Within DD-RSH-CAM, yttrium at the carbon position (Y_C) in 4H-CSi (Wyckoff 2a site, 4-fold coordinated by Si, mean neighbour distance 1.89 Å) is found to have a shortest Y–Si bond length, q = +2 of 2.36 Å, an Y off-site displacement, q = +2 of 0.98 Å, a shortest Y–Si bond length, q = +1 of 2.35 Å, an Y off-site displacement, q = +1 of 0.94 Å, a shortest Y–C bond length, q = -1 of 2.41 Å and an Y off-site displacement, q = -1 of 0.95 Å.

A surface Si atom (bonded to O and 2 Si, and to O of the adsorbate; 1.4 Å below the adsorbate-free surface's top heavy atom) beside reacted butanal (inserted into a surface Si-Si bond) on Si(100)-(2×1), with one OH and one H on each dimer, and every OH on the same side of the row (coverage 0.85 per nm²) was studied in PBEsol ΔSCF on r2SCAN+rVV10 geometries (remark: other products may be lower), where its Si 2p3/2 BE (vs. E_vac of the adsorbate-free surface, one-point calibration to experiment) equals 105.14 eV and its ΔBE(Si 2p3/2) vs. the substrate peak equals 1.43 eV.

F⁻-induced Ge–Sn bond scission in the GeSn model cluster Ge(OH)₃-SnH₃ in water (associative attack at 1 molar etchant, with 3 more water molecules included explicitly) was studied in ωB97M-V/C-PCM//B3LYP-D4 (remark: this method missed its lab check), where its complexation free energy at 25 °C (reactant complex minus separated reactants) equals 16.0 kJ mol⁻¹, its free energy of the Ge–F bond-forming transition state TS1 relative to the isolated reactants at 25 °C equals 26.3 kJ mol⁻¹, its ΔG of the first intermediate (adduct) vs. separated reactants at 25 °C equals 15.5 kJ mol⁻¹, its Gibbs free energy of TS2 (Ge–Sn bond cleavage) relative to the separated reactants at 25 °C equals 73.4 kJ mol⁻¹, its G(INT2) − G(separated reactants) at 25 °C (bond broken, new group on the center) equals 66.4 kJ mol⁻¹ and its relative Gibbs energy of the third transition state (Ge-O bond formation, 25 °C, separated reactants = 0) equals 67.5 kJ mol⁻¹.

Within ωB97X-D3(BJ), gaseous ZnMe2(NHMe2)⁺ (doublet, cation of: (dimethylamine)dimethylzinc) is found to have a minimum Zn–C distance between central atom and ligand of 1.952 Å, a longest Zn–C distance from the central atom to a ligand of 2.253 Å, a distance between Zn and N of 2.018 Å, a bond angle ∠(C–Zn–C) of 102 deg, a smallest C–Zn–N bond angle of 106 deg and a maximum C-Zn-N angle of 152 deg.

Within LDA, wurtzite GaN doped with Si (6.25% of cation sites), charge-compensated by cation vacancies (2.08% of cation sites) (fully relaxed, single Ga₄₄Si₃N₄₈ SQS, single domain) (remark: not checked against measurements) is found to have an elastic constant C11 of 357 GPa, an elastic constant C12 of 133 GPa, an elastic constant C13 of 97 GPa, an elastic constant C33 of 397 GPa and an elastic constant C44 of 95 GPa.

A Si atom (in C4H12NOSi; bonded to O, N and C, and to O of the surface) of the adsorbed product of the step O-SiMe2(NMe2)* + N2O → O-SiMe(NMe2)(OMe)* + N2 (earlier: SiMe2(NMe2)2 binds at O-H and loses NMe2 as HNMe2) on α-cristobalite SiO2(101) with 4.9 single silanols per nm² (coverage 0.61 per nm²) was studied in HSE06 ΔSCF on r2SCAN+rVV10 geometries (remark: its lab check passed, but had no case like this; the product may have lower forms), where its Si 2p3/2 BE (vs. E_vac of the adsorbate-free surface, one-point calibration to experiment) equals 107.75 eV and its ΔBE(Si 2p3/2) vs. the substrate peak equals -0.94 eV.

TiCl4 adsorbed on a full inhibitor layer of acetic acid (bound by AcOH → C2H3O2* + ½ H2; 7.6 per nm²), less one molecule per cell, on bare Ru(0001) (1.57 nm² cell) was studied in r2SCAN+rVV10, where its nearest-neighbour distance from the molecule's Cl to inhibitor H equals 2.93 Å, its h(Ti) of the precursor above the uppermost heavy atom of the unperturbed layer equals 3.7 Å and its q_Bader of the adsorbed molecule equals -0.40 e.

A Zn atom (bonded to 5 O; 2.68 Å from the defect) at interstitial H (charge +1; as a hydroxyl; nearest metals Zn at 2.4 Å, Ga at 2.5 Å, Zn at 2.7 Å, Zn at 2.7 Å and Zn at 2.7 Å) in amorphous mixed oxide of indium, gallium and zinc in the atomic proportions 1:1:4 was studied in HSE06 on r2SCAN geometries (remark: such values missed their lab check; a learned potential made the glass; includes a lasting rearrangement of the glass), where its ⁶⁷Zn C_Q equals -19.4 MHz.

Within r²SCAN, an O atom (bonded to 2 In and 2 Zn; 3.59 Å from the defect) at interstitial H (charge -1; as a hydroxyl; nearest metals Zn at 2.6 Å, In at 2.7 Å, In at 2.7 Å, In at 2.8 Å and Zn at 3.0 Å) in amorphous mixed oxide of indium, gallium and zinc in the atomic proportions 2:1:2 (remark: not checked against measurements; a learned potential made the glass; metals trap two of the electrons, and in HSE06 such forms are almost never as stable as charge +1; includes a lasting rearrangement of the glass; without the cell's charged background, about 0.2 eV higher per unit of positive charge; with the core hole its sign may differ) is found to have an O 1s binding energy shift without final-state effects, relative to the O average in the defect-free film of -0.41 eV and an O 1s binding energy shift without final-state effects, relative to the same atom in the absence of the defect of -0.69 eV.

the Σ5 (001) twist grain boundary in bcc Mo was studied in PBEsol (remark: not checked against measurements), where its work of separation per unit area equals 5.04 J/m^2.

gaseous Ni(dmamp)2 (name: bis(1-dimethylamino-2-methyl-2-propoxo)nickel) was studied in r2SCAN-D4//ωB97X-D3(BJ), where its singlet–triplet splitting ΔEST (triplet minus singlet, no ZPE) equals 0.26 eV.

Within ωB97M-V/C-PCM//B3LYP-D4, the aqueous cleavage of the Si-Si bond of Si(OH)-Si at a corner of a ten-atom cage cut from silicon and capped with H, as on a (111) face (a cluster model of silicon) by water (3 additional explicit water molecules, pure water, associative mechanism) (remark: this method missed its lab check; in ωB97M-V/SMD it lies below a neighboring minimum, so is no barrier from that side; the vibrations don't confirm a saddle) is found to have a G(TS2) − G(separated reactants) for the Si–Si bond-breaking step at 25 °C of 109.6 kJ mol⁻¹.